Simulation summary

r2SCAN gives monoclinic ScZn2Si2 (C2/m, no. 12) a ħω_p (intraband, unscreened) of 5.07 eV, a minimum unscreened plasma energy over polarizations of 3.31 eV, a lowest plasmon excitation energy of 15.05 eV, a fraction of incident sunlight absorbed by an opaque specimen of 43 %, a daylight transmittance of a 10 nm film of 23 % and a width of the energy range where the principal components of Re ε differ in sign of 0.00 eV.
r2SCAN+rVV10 gives triclinic La5Ga4SnSb10 (P1, no. 1) a formation energy per atom of -0.83 eV per atom.
r2SCAN predicts that hexagonal BaCu2 (P6/mmm, no. 191) has a per-atom electron population of the occupied Ba(5p) states of 6.0, a normalized first moment of the occupied Ba 5p projected density of states about EF of -13.92 eV, a per-atom electron population of the occupied Cu(3d) states of 9.9 and a normalized first moment of the occupied Cu 3d projected density of states about EF of -2.94 eV.
r2SCAN+rVV10 gives orthorhombic BaCa3Ni (Pmn2_1, no. 31) a magnitude of CQ(Ni) of 14.1 MHz and a highest pure quadrupole resonance frequency of nickel of 7.10 MHz.
r2SCAN+U predicts that Na2MgMn2O6 (C2/m) has an electron effective mass of 2.40 m0.
r2SCAN+rVV10 predicts that orthorhombic Sn3SeS3 (Cmcm, no. 63) has an imaginary dielectric function ε2 (interband only) at 3 eV of 16 and an imaginary dielectric function ε2 (interband only) at 5 eV of 8.4.
r2SCAN+rVV10 predicts that orthorhombic HgC4N2H4Cl2 (Imma, no. 74) has a zz component of the N electric-field-gradient tensor in its principal axis system of -8.14 ×10²¹ V/m², an EFG asymmetry parameter η at the N site of 0.22, a magnitude of CQ(N) of 4.02 MHz, a highest pure quadrupole resonance frequency of nitrogen of 3.24 MHz, a zz component of the Cl electric-field-gradient tensor in its principal axis system of -8.59 ×10²¹ V/m² and an EFG asymmetry parameter η at the Cl site of 0.18.
r2SCAN+U gives LiSrPuBr6 (P-31c) a formation energy per atom of -2.06 eV per atom.